Relaxed structures from a DFT study of the Ti adatom on Si-terminated C54 TiSi2(011)

They can include metastable forms and reference structures, such as a clean host or a free molecule. Learned potentials proposed many of the starting structures, and made any amorphous part.

A slab (Si98Ti43), relaxed in r2SCAN with the first 56 atoms held:
141
Lattice="14.3359 -5.9228 0 4.7786 11.8455 0 0 0 24" pbc="T T F"
Si 14.336 -5.202 6.5
Si 5.973 -2.241 6.5
Si 10.752 -2.241 6.5
Si 15.531 -2.241 6.5
Si 4.779 0.721 6.5
Si 9.557 0.721 6.5
Si 14.336 0.721 6.5
Si 5.973 3.682 6.5
Si 10.752 3.682 6.5
Si 15.531 3.682 6.5
Si 4.779 6.643 6.5
Si 9.557 6.643 6.5
Si 14.336 6.643 6.5
Si 5.973 9.605 6.5
Ti 8.363 -3.17 7.462
Ti 13.141 -3.169 7.462
Ti 2.389 -0.208 7.462
Ti 7.168 -0.208 7.462
Ti 11.947 -0.208 7.462
Ti 3.584 2.753 7.462
Ti 8.363 2.753 7.462
Ti 13.141 2.753 7.462
Ti 2.389 5.715 7.462
Ti 7.168 5.715 7.462
Ti 11.947 5.715 7.462
Ti 16.725 5.715 7.462
Ti 3.584 8.676 7.462
Ti 8.363 8.676 7.462
Si 10.752 -4.098 8.424
Si 4.779 -1.137 8.424
Si 9.557 -1.137 8.424
Si 14.336 -1.137 8.424
Si 1.195 1.825 8.424
Si 5.973 1.825 8.424
Si 10.752 1.825 8.424
Si 15.531 1.825 8.424
Si 4.779 4.786 8.424
Si 9.557 4.786 8.424
Si 14.336 4.786 8.424
Si 5.973 7.748 8.424
Si 10.752 7.748 8.424
Si 4.779 10.709 8.424
Si 13.141 -5.098 9.46
Si 7.168 -2.137 9.46
Si 11.947 -2.137 9.46
Si 3.584 0.824 9.46
Si 8.363 0.825 9.46
Si 13.141 0.825 9.46
Si 2.389 3.786 9.46
Si 7.168 3.786 9.46
Si 11.947 3.786 9.46
Si 16.725 3.786 9.46
Si 3.584 6.747 9.46
Si 8.363 6.747 9.46
Si 13.141 6.747 9.46
Si 7.168 9.709 9.46
Ti 9.558 -3.063 10.435
Ti 14.341 -3.073 10.441
Ti 1.193 -0.111 10.426
Ti 5.973 -0.108 10.432
Ti 10.75 -0.11 10.432
Ti 15.534 -0.109 10.428
Ti 4.785 2.86 10.446
Ti 14.324 2.852 10.416
Ti 5.969 5.816 10.437
Ti 10.748 5.814 10.441
Ti 15.521 5.825 10.418
Ti 4.779 8.776 10.438
Ti 9.559 8.773 10.442
Ti 9.563 2.86 10.453
Si 11.946 -4.026 11.392
Si 13.138 -1.055 11.389
Si 3.584 -1.043 11.38
Si 8.372 -1.026 11.393
Si 2.393 1.903 11.384
Si 7.179 1.902 11.39
Si 11.95 1.908 11.382
Si 16.73 1.902 11.39
Si 3.583 4.891 11.391
Si 8.36 4.895 11.41
Si 13.133 4.892 11.398
Si 17.916 4.878 11.375
Si 7.166 7.83 11.403
Si 11.957 7.817 11.41
Si 14.357 -5.009 12.444
Si 14.34 0.912 12.415
Si 15.527 3.856 12.396
Si 10.763 -2.063 12.497
Si 15.537 -2.061 12.49
Si 5.976 -2.043 12.478
Si 4.802 0.918 12.463
Si 9.595 0.937 12.464
Si 10.762 3.848 12.527
Si 5.984 3.88 12.503
Si 9.58 6.838 12.485
Si 14.36 6.826 12.506
Si 4.793 6.857 12.472
Si 5.966 9.791 12.495
Ti 8.371 -2.916 13.339
Ti 13.148 -2.949 13.334
Ti 3.589 2.99 13.327
Ti 8.372 2.992 13.338
Ti 13.179 2.963 13.332
Ti 17.891 3.016 13.343
Ti 8.359 8.923 13.344
Ti 2.415 -0.023 13.377
Ti 7.17 -0.031 13.407
Ti 11.954 -0.026 13.384
Ti 16.702 -0.014 13.387
Ti 7.156 5.923 13.442
Ti 16.731 5.87 13.387
Ti 11.953 5.88 13.479
Si 14.374 5.033 14.242
Si 10.845 8.062 14.244
Si 10.879 -3.837 14.28
Si 1.317 2.075 14.268
Si 6.095 2.094 14.267
Si 6.01 8.1 14.297
Si 4.707 -0.863 14.4
Si 9.513 -0.853 14.379
Si 14.247 -0.889 14.376
Si 15.53 2.014 14.383
Si 10.946 2.068 14.355
Si 4.681 5.04 14.394
Si 9.486 5.046 14.385
Si 4.762 11.027 14.362
Si 12.964 -4.696 15.33
Si 13.11 1.2 15.319
Si 3.429 1.266 15.293
Si 8.223 1.26 15.287
Si 3.492 7.108 15.274
Si 8.104 7.259 15.338
Si 16.514 3.989 15.38
Si 12.867 7.313 15.37
Si 14.295 -2.867 15.892
Si 9.535 -2.801 15.886
Si 4.742 3.078 15.899
Si 9.519 3.076 15.905
Si 9.502 9.03 15.91
Ti 14.118 3.285 16.035
Si 4.55 9.075 15.995

A slab (Si98Ti43), relaxed in r2SCAN with the first 56 atoms held:
141
Lattice="14.3359 -5.9228 0 4.7786 11.8455 0 0 0 24" pbc="T T F"
Si 14.336 -5.202 6.5
Si 5.973 -2.241 6.5
Si 10.752 -2.241 6.5
Si 15.531 -2.241 6.5
Si 4.779 0.721 6.5
Si 9.557 0.721 6.5
Si 14.336 0.721 6.5
Si 5.973 3.682 6.5
Si 10.752 3.682 6.5
Si 15.531 3.682 6.5
Si 4.779 6.643 6.5
Si 9.557 6.643 6.5
Si 14.336 6.643 6.5
Si 5.973 9.605 6.5
Ti 8.363 -3.17 7.462
Ti 13.141 -3.169 7.462
Ti 2.389 -0.208 7.462
Ti 7.168 -0.208 7.462
Ti 11.947 -0.208 7.462
Ti 3.584 2.753 7.462
Ti 8.363 2.753 7.462
Ti 13.141 2.753 7.462
Ti 2.389 5.715 7.462
Ti 7.168 5.715 7.462
Ti 11.947 5.715 7.462
Ti 16.725 5.715 7.462
Ti 3.584 8.676 7.462
Ti 8.363 8.676 7.462
Si 10.752 -4.098 8.424
Si 4.779 -1.137 8.424
Si 9.557 -1.137 8.424
Si 14.336 -1.137 8.424
Si 1.195 1.825 8.424
Si 5.973 1.825 8.424
Si 10.752 1.825 8.424
Si 15.531 1.825 8.424
Si 4.779 4.786 8.424
Si 9.557 4.786 8.424
Si 14.336 4.786 8.424
Si 5.973 7.748 8.424
Si 10.752 7.748 8.424
Si 4.779 10.709 8.424
Si 13.141 -5.098 9.46
Si 7.168 -2.137 9.46
Si 11.947 -2.137 9.46
Si 3.584 0.824 9.46
Si 8.363 0.825 9.46
Si 13.141 0.825 9.46
Si 2.389 3.786 9.46
Si 7.168 3.786 9.46
Si 11.947 3.786 9.46
Si 16.725 3.786 9.46
Si 3.584 6.747 9.46
Si 8.363 6.747 9.46
Si 13.141 6.747 9.46
Si 7.168 9.709 9.46
Ti 9.559 -3.07 10.447
Ti 14.33 -3.066 10.407
Ti 1.193 -0.111 10.431
Ti 10.746 -0.11 10.431
Ti 15.53 -0.095 10.418
Ti 4.781 2.849 10.449
Ti 9.556 2.857 10.431
Ti 14.338 2.858 10.438
Ti 5.973 5.814 10.431
Ti 10.749 5.815 10.433
Ti 15.528 5.815 10.44
Ti 4.785 8.79 10.438
Ti 9.563 8.775 10.447
Ti 5.961 -0.109 10.452
Si 11.956 -4.014 11.393
Si 3.572 -1.044 11.425
Si 8.351 -1.044 11.397
Si 13.138 -1.04 11.385
Si 2.395 1.9 11.391
Si 7.17 1.911 11.39
Si 11.943 1.907 11.396
Si 16.728 1.92 11.379
Si 3.598 4.895 11.368
Si 8.356 4.88 11.39
Si 13.138 4.876 11.403
Si 17.905 4.87 11.393
Si 7.171 7.829 11.382
Si 11.957 7.823 11.393
Si 15.555 -1.997 12.348
Si 14.293 -5.02 12.396
Si 5.954 -2.058 12.527
Si 10.756 -2.063 12.488
Si 4.781 0.924 12.5
Si 9.544 0.907 12.452
Si 14.358 0.884 12.476
Si 5.961 3.853 12.511
Si 10.749 3.872 12.474
Si 15.517 3.863 12.5
Si 9.581 6.838 12.47
Si 14.355 6.849 12.479
Si 4.806 6.854 12.458
Si 5.986 9.82 12.514
Ti 8.375 -2.923 13.342
Ti 8.359 2.995 13.346
Ti 17.92 3 13.328
Ti 8.357 8.896 13.328
Ti 13.14 -2.908 13.366
Ti 7.165 -0.026 13.42
Ti 11.95 -0.026 13.412
Ti 13.135 2.939 13.37
Ti 3.537 2.969 13.397
Ti 2.426 5.917 13.353
Ti 7.164 5.888 13.399
Ti 11.945 5.883 13.399
Ti 16.721 5.891 13.402
Ti 2.394 0.037 13.451
Si 1.115 2.171 14.066
Si 10.777 2.115 14.201
Si 10.881 -3.875 14.319
Si 4.698 -0.903 14.328
Si 14.552 -0.935 14.326
Si 6.05 2.107 14.305
Si 15.646 2.095 14.266
Si 6.092 8.006 14.275
Si 10.88 7.999 14.289
Si 9.532 -0.866 14.393
Si 9.493 5.044 14.397
Si 14.257 5.027 14.394
Si 4.724 5.101 14.385
Si 4.699 10.988 14.39
Si 13.123 -4.697 15.311
Si 8.188 1.27 15.311
Si 3.403 7.21 15.299
Si 8.251 7.172 15.281
Si 13.034 7.163 15.268
Si 12.654 1.411 15.508
Si 12.63 -1.125 15.659
Si 2.613 2.028 15.808
Si 4.665 3.21 15.841
Si 9.518 -2.858 15.923
Si 9.511 3.076 15.945
Si 14.276 3.071 15.896
Si 4.741 9.013 15.886
Si 9.531 8.993 15.906
Ti 14.484 -2.818 16.159

A slab (Si98Ti43), relaxed in r2SCAN with the first 56 atoms held:
141
Lattice="14.3359 -5.9228 0 4.7786 11.8455 0 0 0 24" pbc="T T F"
Si 14.336 -5.202 6.5
Si 5.973 -2.241 6.5
Si 10.752 -2.241 6.5
Si 15.531 -2.241 6.5
Si 4.779 0.721 6.5
Si 9.557 0.721 6.5
Si 14.336 0.721 6.5
Si 5.973 3.682 6.5
Si 10.752 3.682 6.5
Si 15.531 3.682 6.5
Si 4.779 6.643 6.5
Si 9.557 6.643 6.5
Si 14.336 6.643 6.5
Si 5.973 9.605 6.5
Ti 8.363 -3.17 7.462
Ti 13.141 -3.169 7.462
Ti 2.389 -0.208 7.462
Ti 7.168 -0.208 7.462
Ti 11.947 -0.208 7.462
Ti 3.584 2.753 7.462
Ti 8.363 2.753 7.462
Ti 13.141 2.753 7.462
Ti 2.389 5.715 7.462
Ti 7.168 5.715 7.462
Ti 11.947 5.715 7.462
Ti 16.725 5.715 7.462
Ti 3.584 8.676 7.462
Ti 8.363 8.676 7.462
Si 10.752 -4.098 8.424
Si 4.779 -1.137 8.424
Si 9.557 -1.137 8.424
Si 14.336 -1.137 8.424
Si 1.195 1.825 8.424
Si 5.973 1.825 8.424
Si 10.752 1.825 8.424
Si 15.531 1.825 8.424
Si 4.779 4.786 8.424
Si 9.557 4.786 8.424
Si 14.336 4.786 8.424
Si 5.973 7.748 8.424
Si 10.752 7.748 8.424
Si 4.779 10.709 8.424
Si 13.141 -5.098 9.46
Si 7.168 -2.137 9.46
Si 11.947 -2.137 9.46
Si 3.584 0.824 9.46
Si 8.363 0.825 9.46
Si 13.141 0.825 9.46
Si 2.389 3.786 9.46
Si 7.168 3.786 9.46
Si 11.947 3.786 9.46
Si 16.725 3.786 9.46
Si 3.584 6.747 9.46
Si 8.363 6.747 9.46
Si 13.141 6.747 9.46
Si 7.168 9.709 9.46
Ti 1.195 -0.112 10.45
Ti 5.973 -0.128 10.437
Ti 10.744 -0.108 10.444
Ti 15.525 -0.109 10.438
Ti 4.759 2.833 10.416
Ti 9.563 2.856 10.441
Ti 14.343 2.865 10.429
Ti 5.969 5.816 10.424
Ti 10.749 5.816 10.428
Ti 15.532 5.819 10.433
Ti 4.785 8.785 10.439
Ti 9.563 -3.067 10.451
Ti 14.339 -3.077 10.456
Ti 9.565 8.785 10.454
Si 11.956 -4.024 11.397
Si 3.562 -1.049 11.436
Si 8.352 -1.043 11.431
Si 13.12 -1.037 11.382
Si 2.393 1.9 11.438
Si 7.173 1.869 11.413
Si 11.938 1.921 11.387
Si 16.725 1.947 11.365
Si 3.588 4.87 11.359
Si 8.377 4.914 11.352
Si 13.15 4.894 11.381
Si 17.909 4.86 11.419
Si 7.167 7.811 11.396
Si 11.954 7.823 11.379
Si 4.753 0.947 12.339
Si 6.038 3.85 12.251
Si 14.297 0.939 12.44
Si 14.339 -5.04 12.471
Si 10.738 -2.052 12.531
Si 5.979 -2.022 12.539
Si 15.568 -2.03 12.468
Si 9.556 0.921 12.475
Si 10.753 3.882 12.493
Si 15.523 3.889 12.481
Si 4.811 6.78 12.489
Si 9.589 6.821 12.481
Si 14.374 6.841 12.472
Si 5.963 9.787 12.527
Ti 8.36 -2.956 13.329
Ti 13.176 -2.934 13.332
Ti 16.683 0.059 13.269
Ti 8.372 3.033 13.29
Ti 13.115 3.023 13.341
Ti 8.355 8.871 13.331
Ti 11.944 -0.012 13.408
Ti 3.666 3.023 13.398
Ti 7.158 5.847 13.398
Ti 11.968 5.888 13.392
Ti 16.737 5.893 13.416
Ti 3.563 8.831 13.412
Ti 2.401 -0.022 13.489
Ti 7.165 0.068 13.456
Si 1.296 2.11 14.225
Si 15.56 2.136 14.217
Si 10.901 -3.838 14.297
Si 9.45 -0.89 14.323
Si 14.273 -0.806 14.335
Si 10.799 2.11 14.271
Si 6.094 7.987 14.294
Si 10.892 7.977 14.28
Si 4.674 -1.04 14.403
Si 14.277 5.055 14.415
Si 4.715 10.924 14.44
Si 9.498 5.057 14.45
Si 4.566 5.304 14.496
Si 6.157 3.641 14.608
Si 5.126 1.266 14.722
Si 13.085 -4.713 15.324
Si 12.928 1.302 15.31
Si 8.193 7.145 15.302
Si 13.049 7.165 15.286
Si 7.487 1.86 15.396
Ti 2.264 4.389 15.471
Si 3.106 7.05 15.587
Si 3.055 1.828 15.772
Si 9.534 -2.841 15.896
Si 14.22 -2.751 15.863
Si 9.473 3.113 15.895
Si 14.28 3.088 15.925
Si 4.661 8.881 15.893
Si 9.564 8.903 15.956

A slab (Si98Ti43), relaxed in r2SCAN with the first 56 atoms held:
141
Lattice="14.3359 -5.9228 0 4.7786 11.8455 0 0 0 24" pbc="T T F"
Si 14.336 -5.202 6.5
Si 5.973 -2.241 6.5
Si 10.752 -2.241 6.5
Si 15.531 -2.241 6.5
Si 4.779 0.721 6.5
Si 9.557 0.721 6.5
Si 14.336 0.721 6.5
Si 5.973 3.682 6.5
Si 10.752 3.682 6.5
Si 15.531 3.682 6.5
Si 4.779 6.643 6.5
Si 9.557 6.643 6.5
Si 14.336 6.643 6.5
Si 5.973 9.605 6.5
Ti 8.363 -3.17 7.462
Ti 13.141 -3.169 7.462
Ti 2.389 -0.208 7.462
Ti 7.168 -0.208 7.462
Ti 11.947 -0.208 7.462
Ti 3.584 2.753 7.462
Ti 8.363 2.753 7.462
Ti 13.141 2.753 7.462
Ti 2.389 5.715 7.462
Ti 7.168 5.715 7.462
Ti 11.947 5.715 7.462
Ti 16.725 5.715 7.462
Ti 3.584 8.676 7.462
Ti 8.363 8.676 7.462
Si 10.752 -4.098 8.424
Si 4.779 -1.137 8.424
Si 9.557 -1.137 8.424
Si 14.336 -1.137 8.424
Si 1.195 1.825 8.424
Si 5.973 1.825 8.424
Si 10.752 1.825 8.424
Si 15.531 1.825 8.424
Si 4.779 4.786 8.424
Si 9.557 4.786 8.424
Si 14.336 4.786 8.424
Si 5.973 7.748 8.424
Si 10.752 7.748 8.424
Si 4.779 10.709 8.424
Si 13.141 -5.098 9.46
Si 7.168 -2.137 9.46
Si 11.947 -2.137 9.46
Si 3.584 0.824 9.46
Si 8.363 0.825 9.46
Si 13.141 0.825 9.46
Si 2.389 3.786 9.46
Si 7.168 3.786 9.46
Si 11.947 3.786 9.46
Si 16.725 3.786 9.46
Si 3.584 6.747 9.46
Si 8.363 6.747 9.46
Si 13.141 6.747 9.46
Si 7.168 9.709 9.46
Ti 9.563 -3.06 10.439
Ti 1.192 -0.107 10.429
Ti 5.975 -0.104 10.433
Ti 15.53 -0.128 10.437
Ti 14.316 2.833 10.417
Ti 5.965 5.814 10.444
Ti 10.746 5.814 10.438
Ti 15.526 5.816 10.425
Ti 4.785 8.779 10.44
Ti 9.564 8.788 10.428
Ti 14.343 -3.061 10.454
Ti 10.752 -0.112 10.45
Ti 9.56 2.846 10.455
Ti 4.785 2.856 10.451
Si 11.946 -4.035 11.396
Si 8.352 -1.063 11.419
Si 3.593 -1.028 11.381
Si 13.119 -1.049 11.437
Si 2.397 1.901 11.379
Si 7.177 1.898 11.397
Si 11.95 1.901 11.437
Si 16.73 1.869 11.413
Si 3.574 4.88 11.431
Si 8.342 4.886 11.382
Si 13.145 4.871 11.359
Si 17.935 4.914 11.352
Si 7.16 7.844 11.387
Si 11.946 7.87 11.365
Si 14.311 0.947 12.339
Si 15.595 3.849 12.251
Si 9.517 6.862 12.441
Si 14.368 -5.024 12.482
Si 10.742 -2.059 12.528
Si 5.965 -2.034 12.481
Si 15.536 -2.022 12.54
Si 4.817 0.919 12.472
Si 9.561 0.882 12.471
Si 5.96 3.871 12.532
Si 10.788 3.893 12.467
Si 4.777 6.844 12.475
Si 14.368 6.78 12.489
Si 5.974 9.805 12.493
Ti 13.133 -2.975 13.332
Ti 3.581 2.968 13.329
Ti 8.398 2.989 13.331
Ti 17.93 3.033 13.29
Ti 11.903 5.982 13.27
Ti 8.336 8.947 13.341
Ti 8.341 -3.015 13.412
Ti 2.411 -0.034 13.392
Ti 7.179 -0.029 13.416
Ti 13.223 3.024 13.398
Ti 16.715 5.848 13.397
Ti 7.166 5.911 13.409
Ti 11.957 -0.022 13.49
Ti 16.722 0.068 13.456
Si 10.854 2.111 14.224
Si 10.78 8.06 14.218
Si 10.871 -3.86 14.294
Si 1.335 2.055 14.28
Si 6.122 2.084 14.299
Si 4.671 5.034 14.324
Si 9.496 5.115 14.333
Si 6.02 8.034 14.271
Si 14.23 -1.04 14.403
Si 4.72 -0.867 14.415
Si 9.493 -0.923 14.441
Si 14.123 5.306 14.497
Si 4.719 10.98 14.45
Si 15.714 3.642 14.608
Si 14.684 1.267 14.722
Si 12.972 -4.701 15.303
Si 3.492 1.243 15.285
Si 8.308 1.209 15.323
Si 8.149 7.227 15.31
Si 17.043 1.861 15.396
Ti 11.823 4.389 15.473
Si 12.662 7.049 15.588
Si 12.612 1.827 15.77
Si 9.439 -2.965 15.894
Si 4.755 3.083 15.895
Si 9.442 3.172 15.863
Si 4.693 9.037 15.896
Si 9.501 9.012 15.927
Si 14.342 -2.944 15.957

A slab (Si98Ti43), relaxed in r2SCAN with the first 56 atoms held:
141
Lattice="14.3359 -5.9228 0 4.7786 11.8455 0 0 0 24" pbc="T T F"
Si 14.336 -5.202 6.5
Si 5.973 -2.241 6.5
Si 10.752 -2.241 6.5
Si 15.531 -2.241 6.5
Si 4.779 0.721 6.5
Si 9.557 0.721 6.5
Si 14.336 0.721 6.5
Si 5.973 3.682 6.5
Si 10.752 3.682 6.5
Si 15.531 3.682 6.5
Si 4.779 6.643 6.5
Si 9.557 6.643 6.5
Si 14.336 6.643 6.5
Si 5.973 9.605 6.5
Ti 8.363 -3.17 7.462
Ti 13.141 -3.169 7.462
Ti 2.389 -0.208 7.462
Ti 7.168 -0.208 7.462
Ti 11.947 -0.208 7.462
Ti 3.584 2.753 7.462
Ti 8.363 2.753 7.462
Ti 13.141 2.753 7.462
Ti 2.389 5.715 7.462
Ti 7.168 5.715 7.462
Ti 11.947 5.715 7.462
Ti 16.725 5.715 7.462
Ti 3.584 8.676 7.462
Ti 8.363 8.676 7.462
Si 10.752 -4.098 8.424
Si 4.779 -1.137 8.424
Si 9.557 -1.137 8.424
Si 14.336 -1.137 8.424
Si 1.195 1.825 8.424
Si 5.973 1.825 8.424
Si 10.752 1.825 8.424
Si 15.531 1.825 8.424
Si 4.779 4.786 8.424
Si 9.557 4.786 8.424
Si 14.336 4.786 8.424
Si 5.973 7.748 8.424
Si 10.752 7.748 8.424
Si 4.779 10.709 8.424
Si 13.141 -5.098 9.46
Si 7.168 -2.137 9.46
Si 11.947 -2.137 9.46
Si 3.584 0.824 9.46
Si 8.363 0.825 9.46
Si 13.141 0.825 9.46
Si 2.389 3.786 9.46
Si 7.168 3.786 9.46
Si 11.947 3.786 9.46
Si 16.725 3.786 9.46
Si 3.584 6.747 9.46
Si 8.363 6.747 9.46
Si 13.141 6.747 9.46
Si 7.168 9.709 9.46
Ti 9.549 -3.058 10.422
Ti 14.317 -3.066 10.435
Ti 1.192 -0.119 10.44
Ti 5.967 -0.11 10.435
Ti 10.749 -0.093 10.421
Ti 4.787 2.846 10.449
Ti 9.569 2.845 10.449
Ti 5.975 5.811 10.43
Ti 10.753 5.813 10.432
Ti 15.528 5.807 10.414
Ti 15.521 -0.134 10.461
Ti 14.353 2.85 10.457
Ti 4.787 8.781 10.459
Ti 9.557 8.789 10.454
Si 11.921 -4 11.362
Si 3.566 -1.017 11.414
Si 8.346 -1.019 11.385
Si 13.139 -1.017 11.398
Si 2.385 1.897 11.377
Si 7.181 1.898 11.401
Si 11.964 1.895 11.413
Si 16.726 1.874 11.402
Si 13.117 4.844 11.382
Si 3.589 4.899 11.358
Si 8.374 4.882 11.384
Si 17.89 4.878 11.438
Si 7.184 7.825 11.391
Si 11.945 7.832 11.38
Si 14.265 -4.944 12.29
Si 10.732 -1.909 12.391
Si 14.263 6.772 12.372
Si 15.52 -2.157 12.469
Si 5.997 -2.047 12.492
Si 4.804 0.9 12.465
Si 9.584 0.912 12.473
Si 14.374 0.88 12.536
Si 6.017 3.858 12.488
Si 10.762 3.871 12.487
Si 15.571 3.896 12.524
Si 4.818 6.827 12.452
Si 9.593 6.847 12.48
Si 5.996 9.819 12.512
Ti 8.396 -2.933 13.311
Ti 3.655 2.998 13.254
Ti 8.387 2.987 13.341
Ti 13.173 3.001 13.343
Ti 3.598 8.864 13.326
Ti 8.375 8.926 13.342
Ti 13.094 -2.936 13.365
Ti 7.181 -0.028 13.437
Ti 2.328 0.092 13.42
Ti 2.379 5.824 13.421
Ti 7.203 5.885 13.389
Ti 11.952 5.891 13.404
Ti 11.985 -0.03 13.466
Ti 16.778 5.945 13.529
Si 10.721 -3.736 13.856
Si 6.06 2.127 14.297
Si 10.873 2.119 14.257
Si 15.674 2.099 14.275
Si 6.123 7.979 14.258
Si 10.914 8.045 14.293
Si 4.667 -0.851 14.431
Si 9.517 -0.872 14.417
Si 14.324 -0.902 14.408
Si 9.504 5.044 14.396
Si 4.73 5.064 14.369
Si 14.295 5.074 14.409
Si 4.762 10.695 14.454
Si 14.408 -4.81 14.686
Ti 1.691 3.038 14.968
Si 3.606 1.243 15.231
Si 8.147 1.31 15.335
Si 3.406 7.136 15.293
Si 8.246 7.18 15.282
Si 13.017 7.153 15.313
Si 12.925 1.365 15.358
Si 11.908 -4.154 15.781
Si 9.661 -2.909 15.859
Si 9.526 3.092 15.91
Si 14.337 3.117 15.905
Si 4.677 3.18 15.93
Si 9.531 9.008 15.915
Si 13.78 -2.789 15.985
Si 4.827 8.837 16.007

A slab (Si98Ti43), relaxed in r2SCAN with the first 56 atoms held:
141
Lattice="14.3359 -5.9228 0 4.7786 11.8455 0 0 0 24" pbc="T T F"
Si 14.336 -5.202 6.5
Si 5.973 -2.241 6.5
Si 10.752 -2.241 6.5
Si 15.531 -2.241 6.5
Si 4.779 0.721 6.5
Si 9.557 0.721 6.5
Si 14.336 0.721 6.5
Si 5.973 3.682 6.5
Si 10.752 3.682 6.5
Si 15.531 3.682 6.5
Si 4.779 6.643 6.5
Si 9.557 6.643 6.5
Si 14.336 6.643 6.5
Si 5.973 9.605 6.5
Ti 8.363 -3.17 7.462
Ti 13.141 -3.169 7.462
Ti 2.389 -0.208 7.462
Ti 7.168 -0.208 7.462
Ti 11.947 -0.208 7.462
Ti 3.584 2.753 7.462
Ti 8.363 2.753 7.462
Ti 13.141 2.753 7.462
Ti 2.389 5.715 7.462
Ti 7.168 5.715 7.462
Ti 11.947 5.715 7.462
Ti 16.725 5.715 7.462
Ti 3.584 8.676 7.462
Ti 8.363 8.676 7.462
Si 10.752 -4.098 8.424
Si 4.779 -1.137 8.424
Si 9.557 -1.137 8.424
Si 14.336 -1.137 8.424
Si 1.195 1.825 8.424
Si 5.973 1.825 8.424
Si 10.752 1.825 8.424
Si 15.531 1.825 8.424
Si 4.779 4.786 8.424
Si 9.557 4.786 8.424
Si 14.336 4.786 8.424
Si 5.973 7.748 8.424
Si 10.752 7.748 8.424
Si 4.779 10.709 8.424
Si 13.141 -5.098 9.46
Si 7.168 -2.137 9.46
Si 11.947 -2.137 9.46
Si 3.584 0.824 9.46
Si 8.363 0.825 9.46
Si 13.141 0.825 9.46
Si 2.389 3.786 9.46
Si 7.168 3.786 9.46
Si 11.947 3.786 9.46
Si 16.725 3.786 9.46
Si 3.584 6.747 9.46
Si 8.363 6.747 9.46
Si 13.141 6.747 9.46
Si 7.168 9.709 9.46
Ti 14.316 -3.089 10.417
Ti 1.194 -0.128 10.437
Ti 5.965 -0.108 10.444
Ti 10.746 -0.109 10.438
Ti 15.526 -0.107 10.425
Ti 4.785 2.856 10.441
Ti 9.564 2.865 10.429
Ti 14.342 2.862 10.439
Ti 5.971 5.816 10.428
Ti 10.753 5.819 10.433
Ti 15.531 5.811 10.45
Ti 9.56 -3.077 10.456
Ti 4.786 8.785 10.454
Ti 9.563 8.778 10.451
Si 11.95 -4.022 11.437
Si 13.146 -1.052 11.359
Si 3.574 -1.043 11.431
Si 8.342 -1.037 11.382
Si 2.394 1.869 11.413
Si 7.16 1.921 11.387
Si 11.946 1.947 11.365
Si 16.724 1.888 11.396
Si 3.599 4.914 11.352
Si 8.371 4.894 11.381
Si 13.13 4.86 11.419
Si 17.898 4.873 11.437
Si 7.176 7.823 11.379
Si 11.956 7.821 11.397
Si 14.311 -4.976 12.339
Si 15.595 -2.073 12.251
Si 9.518 0.939 12.44
Si 5.96 -2.052 12.532
Si 10.789 -2.03 12.468
Si 4.777 0.921 12.475
Si 14.368 0.857 12.49
Si 5.974 3.882 12.493
Si 10.744 3.889 12.481
Si 15.521 3.864 12.527
Si 4.811 6.821 12.482
Si 9.595 6.841 12.472
Si 14.339 6.805 12.471
Si 5.979 9.823 12.539
Ti 8.398 -2.933 13.331
Ti 11.904 0.059 13.27
Ti 17.912 2.948 13.332
Ti 3.594 3.033 13.29
Ti 8.337 3.023 13.341
Ti 8.36 8.89 13.329
Ti 13.223 -2.899 13.398
Ti 7.166 -0.012 13.408
Ti 13.12 2.909 13.412
Ti 2.38 5.848 13.397
Ti 7.19 5.888 13.392
Ti 11.959 5.893 13.416
Ti 2.386 0.068 13.456
Ti 16.736 5.901 13.49
Si 10.853 -3.812 14.225
Si 10.781 2.136 14.217
Si 4.671 -0.889 14.323
Si 9.495 -0.807 14.334
Si 6.02 2.11 14.27
Si 15.65 2.064 14.294
Si 6.114 7.977 14.279
Si 10.901 8.007 14.298
Si 14.273 5.001 14.44
Si 4.719 5.057 14.45
Si 9.499 5.055 14.415
Si 4.674 10.805 14.403
Si 14.123 -0.619 14.497
Si 15.715 -2.282 14.609
Si 14.684 -4.657 14.722
Si 8.149 1.302 15.31
Si 3.414 7.145 15.303
Si 13.086 7.133 15.322
Si 8.27 7.166 15.286
Si 2.709 1.86 15.396
Ti 11.822 -1.533 15.472
Si 12.663 1.127 15.588
Si 12.612 -4.095 15.772
Si 9.442 -2.751 15.863
Si 14.218 2.958 15.894
Si 4.694 3.113 15.895
Si 9.502 3.088 15.925
Si 9.534 9.005 15.896
Si 4.785 8.902 15.956
